Calculated properties

formula & space group & system & method & remark & result \\
\hline
hexagonal Nb4CuGaC2 & #187 & (11-20) face, 4.7 Å film & HSE12s & - & N(E) within ~0.2 eV of E_F 0.394 states/eV per atom \\
tetragonal triiron aluminide & #139 & - & HSE & doubtful: the run may have ended in a false, metastable or unconverged electronic or spin state & N(E) within ~0.2 eV of E_F 0.428 states/eV per atom; spin polarisation in the vicinity of the Fermi level -43.55 % \\
rhombohedral TaCoNiSi3 & #160 & (11-20) face, 7.7 Å film & GGA-PBEsol & - & N(E) within ~0.2 eV of E_F 0.420 states/eV per atom \\
hexagonal Mg3ZnAl3 & #176 & (0001) face, 11.7 Å film & r²SCAN & - & N(E) within ~0.2 eV of E_F 0.352 states/eV per atom \\
tetragonal HfGaAl & #129 & (100) face, 7.7 Å film & HSE & - & N(E) within ~0.2 eV of E_F 0.433 states/eV per atom \\
Rh2Pt & P-3m1 & (0001) surface, 13.2 Å film & optB86b-vdW & - & N(E) within ~0.2 eV of E_F 1.805 states/eV per atom \\
Pd2ZnIn & Fm-3m & (110) surface, 6.7 Å film & DFT-LDA & - & N(E) within ~0.2 eV of E_F 0.380 states/eV per atom \\
orthorhombic LaFeSi2 & #63 & (100) face, 6.2 Å film & optB88-vdW & - & N(E) within ~0.2 eV of E_F 0.637 states/eV per atom; spin polarisation in the vicinity of the Fermi level -15.22 %; largest atomic spin magnetic moment 1.987 μB \\
tetragonal Hf5C4N & #87 & (001) face, 9.2 Å film & r²SCAN+SOC & - & N(E) within ~0.2 eV of E_F 0.140 states/eV per atom \\
trigonal Pt3Bi4Te2 & #157 & (10-10) face, 6.1 Å film & r²SCAN & - & N(E) within ~0.2 eV of E_F 0.474 states/eV per atom \\
monoclinic Pt7Sn3 & #12 & (100) face, 15.2 Å film & HSE & - & N(E) within ~0.2 eV of E_F 0.243 states/eV per atom \\
VMn5Ga4 & P4/mmm & (110) surface, 6.0 Å film & DFT-LDA & doubtful & N(E) within ~0.2 eV of E_F 0.848 states/eV per atom; spin polarisation in the vicinity of the Fermi level -27.45 %; largest atomic spin magnetic moment 3.145 μB \\
orthorhombic HfTi3Ga2 & #26 & (010) face, 8.3 Å film & r²SCAN & - & N(E) within ~0.2 eV of E_F 1.442 states/eV per atom \\
Sr3Ni3Ga4 & R3m & (11-20) surface, 15.4 Å film & GGA-PBEsol & - & N(E) within ~0.2 eV of E_F 0.629 states/eV per atom \\
orthorhombic MgPdGa & #62 & (100) face, 11.6 Å film & GGA-PBEsol & - & N(E) within ~0.2 eV of E_F 0.414 states/eV per atom \\
monoclinic NbPtS2Se2 & #6 & 2D form, 2 layers & HSEsol & - & N(E) within ~0.2 eV of E_F 0.401 states/eV per atom \\
hexagonal Hf2NiAsP & #194 & (10-10) face, 13.0 Å film & GGA-PBEsol & - & N(E) within ~0.2 eV of E_F 0.344 states/eV per atom \\
tetragonal Zr2NbCN2 & #139 & (001) face, 13.7 Å film & TM & - & N(E) within ~0.2 eV of E_F 0.310 states/eV per atom \\
triclinic Ta3W2Mo2 & #2 & (100) face, 8.1 Å film & r²SCAN & - & N(E) within ~0.2 eV of E_F 0.760 states/eV per atom \\
MgCo3Al2 & - & thin (110)-oriented layer, about 8 Å thick, with Tl for the outermost Al & HSE & - & N(E) within ~0.2 eV of E_F 0.237 states/eV per atom; spin polarisation in the vicinity of the Fermi level 12.65 %; largest atomic spin magnetic moment 1.962 μB \\
rock-salt plutonium monoantimonide & - & (001) face, 12.3 Å film & HSE & - & N(E) within ~0.2 eV of E_F 0.119 states/eV per atom; spin polarisation in the vicinity of the Fermi level 72.36 %; largest atomic spin magnetic moment 4.882 μB \\
tetragonal CaPd2Zn2 & #139 & (100) face, 6.1 Å film & r²SCAN+D3(BJ)-ATM & doubtful & N(E) within ~0.2 eV of E_F 0.372 states/eV per atom \\
tetragonal Ti2VFe & #123 & (110) face, 4.1 Å film & HSE & - & N(E) within ~0.2 eV of E_F 0.804 states/eV per atom \\
orthorhombic iridium diboride & #59 & (001) face, 8.0 Å film & HSE12s & - & N(E) within ~0.2 eV of E_F 0.275 states/eV per atom \\
rhombohedral PdCu & #166 & (11-20) face, 9.4 Å film & r²SCAN+SOC & doubtful & N(E) within ~0.2 eV of E_F 0.416 states/eV per atom \\
Ca2W2N5 & C2/m & (001) surface, 11.4 Å film & rMS-RPBEl & - & N(E) within ~0.2 eV of E_F 0.239 states/eV per atom \\
tetragonal Fe4NiAl5 & #123 & (110) face, 8.1 Å film & HSE & - & N(E) within ~0.2 eV of E_F 0.300 states/eV per atom; spin polarisation in the vicinity of the Fermi level -14.75 %; largest atomic spin magnetic moment 2.887 μB \\
Ta5Rh4Pt & P4/mmm & (101) surface, 5.6 Å film & r²SCAN & - & N(E) within ~0.2 eV of E_F 1.023 states/eV per atom \\
tetragonal Ta4Mo & #87 & (100) face, 7.3 Å film & r²SCAN & - & N(E) within ~0.2 eV of E_F 0.921 states/eV per atom \\
tetragonal Y2ZrP3 & #139 & (100) face, 5.8 Å film & DFT-LDA & - & N(E) within ~0.2 eV of E_F 0.505 states/eV per atom \\
tetragonal Cr4Ru & #87 & - & OFR2 & - & N(E) within ~0.2 eV of E_F 1.126 states/eV per atom \\
monoclinic cobalt phosphorus trisulfide & #12 & 2D form, 1 layer & rev-vdW-DF2 & - & N(E) within ~0.2 eV of E_F 0.348 states/eV per atom \\